r²SCAN run on H-decorated V_O near the interface between Al2O3 and GaN(0001), 4.8 Å deep in a-Al2O3 on Ga-face GaN (0001), interface 1 (remark: one site in one model; not checked against measurements) finished: binding energy (positive if bound) relative to a free H atom (charge +1 before and after) = 3.72 eV, binding energy (positive if bound) relative to a free H atom (charge 0 before and after) = 1.54 eV, binding energy (positive if bound) relative to a free H atom (Fermi level at the CBM of GaN) = 2.49 eV
HISS run on Si on Ga's site with added H near the interface of Al2O3 on cation-terminated In0.5Ga0.5As(001), 3.7 Å into the In0.5Ga0.5As from interface 1, the upper cation-terminated (001) face of In0.5Ga0.5As against Al2O3 (remark: one site in one model; includes a wider rearrangement of the stack; not checked against measurements) finished: binding energy (positive if bound) relative to a free H atom (charge 0 before and after) = 2.37 eV